Computed values

Formula  Theory  Remark  Result
AlClF* → AlCl* + F* on Al/Rh-terminated RhAl(110)  rev-vdW-DF2  -  length of the breaking Al-F bond in the transition state 2.52 Å; magnitude of the imaginary frequency at the transition state in the rigid-slab approximation 141 cm⁻¹; net charge on the adsorbate at the saddle point (Bader partitioning) 0.03 e; ΔZPE‡ (forward) -0.02 eV
AlF_ads + H_ads → Al_ads + HF_ads on the (110) surface of molybdenum  rev-vdW-DF2  -  length of the breaking Al-F bond in the transition state 3.41 Å; F-H separation at the saddle point for the nascent bond 0.96 Å; magnitude of the imaginary frequency at the transition state in the rigid-slab approximation 80 cm⁻¹; net charge on the adsorbate at the saddle point (Bader partitioning) 0.38 e; ΔZPE‡ (forward) 0.03 eV
the reaction AlFI2* → AlI2* + F* on Al-terminated Al3Ta(110)  rev-vdW-DF2  -  length of the breaking Al-F bond in the transition state 2.57 Å; magnitude of the imaginary frequency at the transition state in the rigid-slab approximation 98 cm⁻¹; net charge on the adsorbate at the saddle point (Bader partitioning) -1.26 e; ΔZPE‡ (forward) -0.02 eV
the reaction Al(CH3)F* → Al(CH3)* + F* on W(110)  rev-vdW-DF2  -  length of the breaking Al-F bond in the transition state 3.17 Å; magnitude of the imaginary frequency at the transition state in the rigid-slab approximation 27 cm⁻¹; net charge on the adsorbate at the saddle point (Bader partitioning) 0.07 e; ΔZPE‡ (forward) -0.02 eV
dissociation of adsorbed Al(C2H5)3F into adsorbed Al(C2H5)3 and an adsorbed F atom on Al-terminated γ-TiAl(110)  rev-vdW-DF2  the surface itself rearranges; DFT didn't follow the whole path  length of the breaking Al-F bond in the transition state 2.05 Å; magnitude of the imaginary frequency at the transition state in the rigid-slab approximation 62 cm⁻¹; net charge on the adsorbate at the saddle point (Bader partitioning) -1.14 e; ΔZPE‡ (forward) 0.01 eV
dissociation of adsorbed AlF3 into adsorbed AlF2 and F on Rh(211)  rev-vdW-DF2  -  length of the breaking Al-F bond in the transition state 2.56 Å; magnitude of the imaginary frequency at the transition state in the rigid-slab approximation 148 cm⁻¹; net charge on the adsorbate at the saddle point (Bader partitioning) -0.07 e; ΔZPE‡ (forward) -0.03 eV
elementary step Al(N(CH3)2)3F* → Al(N(CH3)2)3* + F* over the Al–Ir-terminated (110) surface of IrAl  rev-vdW-DF2  -  length of the breaking Al-F bond in the transition state 2.84 Å; magnitude of the imaginary frequency at the transition state in the rigid-slab approximation 16 cm⁻¹; net charge on the adsorbate at the saddle point (Bader partitioning) -0.65 e; ΔZPE‡ (forward) -0.08 eV
Al(CH3)2F_ads → Al(CH3)2_ads + F_ads on aluminum-terminated RuAl(100)  rev-vdW-DF2  -  length of the breaking Al-F bond in the transition state 3.34 Å; magnitude of the imaginary frequency at the transition state in the rigid-slab approximation 102 cm⁻¹; net charge on the adsorbate at the saddle point (Bader partitioning) -0.54 e; ΔZPE‡ (forward) -0.04 eV